1. ordered Hf0.8Zr0.2Se2 (space group No. 12), freestanding sheet, 2-layer: vdW-DF-C09 hole eff. mass (directional harmonic avg.) 0.177 m_e
2. ScAlO3 (space group No. 155): GGA-PBEsol (remark: doubtful) hole eff. mass (directional harmonic avg.) 1.742 m_e
3. ordered Hf0.5ZrTi0.5S3O (space group No. 5): r²SCAN hole eff. mass (directional harmonic avg.) 0.753 m_e
4. ordered AlAs0.25P0.75 (space group No. 215): RPBE hole eff. mass (directional harmonic avg.) 0.319 m_e
5. ordered YAl0.5Ga0.5O3 (space group No. 148): r²SCAN hole eff. mass (directional harmonic avg.) 1.099 m_e
6. GeSb2Se2Te2 (space group R3m): r²SCAN hole eff. mass (directional harmonic avg.) 0.303 m_e
7. SrPbHfTiO6 (space group I-4): GGA-PBEsol (remark: doubtful) hole eff. mass (directional harmonic avg.) 1.167 m_e
8. SnGe2SeTe2 (space group No. 8): GGA-PBE (remark: doubtful: the gap is so narrow that the bands may be inverted) hole eff. mass (directional harmonic avg.) 0.278 m_e
9. ordered K0.5Na1.5Se (space group No. 12): GGA-PBE (remark: doubtful) hole eff. mass (directional harmonic avg.) 1.591 m_e
10. K2BiAsSnS6 (space group No. 143): GGA-PBEsol hole eff. mass (directional harmonic avg.) 0.820 m_e
11. ZnCdMgS3 (space group No. 20): GGA-PBEsol hole eff. mass (directional harmonic avg.) 0.458 m_e, G_VRH 21.50 GPa, Hill Young's modulus E_H 58.12 GPa, highest Gamma-point phonon wavenumber of the calculated cell 373.4 cm⁻¹, mixing energy relative to Cd2ZnS3 and Mg2ZnS3 in the I-4m2 structure -1.230 meV atom⁻¹, VRH Poisson's ratio 0.352
12. ordered InAl0.5Ga0.5O3 (space group No. 8): LAK (remark: doubtful) hole eff. mass (directional harmonic avg.) 4.956 m_e
13. BN (space group No. 187), freestanding sheet, 2-layer: non-SCC DFTB+LJ (tight binding) hole eff. mass (directional harmonic avg.) 0.652 m_e
14. AgNa3I4 (space group No. 215): GGA-PBE hole eff. mass (directional harmonic avg.) 1.272 m_e, G_VRH 2.73 GPa, Hill Young's modulus E_H 7.66 GPa, highest Gamma-point phonon wavenumber of the calculated cell 159.0 cm⁻¹, mixing energy relative to AgI and NaI in the F-43m structure 5.484 meV atom⁻¹
15. ellisite (Tl3AsS3) (space group R3m): GGA-PBE hole eff. mass (directional harmonic avg.) 0.989 m_e
16. ScInAlGaO6 (space group R3): GGA-PBEsol (remark: doubtful) hole eff. mass (directional harmonic avg.) 1.555 m_e
17. Hf2SSe3 (space group Pm), sheet, 2 layers: LDA hole eff. mass (directional harmonic avg.) 0.183 m_e
18. YScIn2N4 (space group R-3m): LDA hole eff. mass (directional harmonic avg.) 0.591 m_e
19. ordered Mg0.5Cd0.5Cl2 (space group No. 12): PBE+D3(BJ) hole eff. mass (directional harmonic avg.) 1.459 m_e
20. ordered MgSn0.5Si0.5N2 (space group No. 82): GGA-PBE hole eff. mass (directional harmonic avg.) 1.091 m_e, G_VRH 77.53 GPa, Hill Young's modulus E_H 197.3 GPa, second-order elastic constant C11 218.5 GPa, second-order elastic constant C12 95.91 GPa
21. HfGe2Si3N8 (space group No. 8): GGA-PBEsol (remark: doubtful) hole eff. mass (directional harmonic avg.) 0.671 m_e
22. Bi2CdO6 (space group No. 31): r²SCAN (remark: doubtful: the gap is so narrow that the bands may be inverted) hole eff. mass (directional harmonic avg.) 2.507 m_e
23. TiTlPSe5 (space group No. 12): GGA-PBE (remark: doubtful) hole eff. mass (directional harmonic avg.) 1.155 m_e
24. ordered Cd0.75Zn0.25Se (space group No. 25): GGA-PBE hole eff. mass (directional harmonic avg.) 0.158 m_e, G_VRH 17.29 GPa, Hill Young's modulus E_H 46.21 GPa
25. Cs4SnGeI7Cl5 (space group P1): LDA (remark: doubtful) hole eff. mass (directional harmonic avg.) 0.862 m_e
26. InAlO3 (space group R32): GGA-PBE (remark: doubtful) hole eff. mass (directional harmonic avg.) 1.843 m_e
27. MgCaTe4 (space group No. 14): GLLB-SC hole eff. mass (directional harmonic avg.) 0.598 m_e
28. Tl3VSe3S (space group R3m): GGA-PBEsol hole eff. mass (directional harmonic avg.) 0.704 m_e, mixing energy relative to Tl3VSe4 and Tl3VS4 in the I-43m structure -1.394 meV atom⁻¹
29. GeSn2S3Se3 (space group Cm), sheet, 2 layers: r2SCAN+rVV10 hole eff. mass (directional harmonic avg.) 0.524 m_e
30. ZrSnGeSi3N8 (space group Pm): r2SCAN+rVV10 (remark: doubtful) hole eff. mass (directional harmonic avg.) 2.410 m_e
31. ordered MgZnSn0.5Si0.5O4 (space group No. 44): GGA-PBE (remark: doubtful) hole eff. mass (directional harmonic avg.) 2.181 m_e
32. Li4SiO4 (space group Cmcm): LDA hole eff. mass (directional harmonic avg.) 2.642 m_e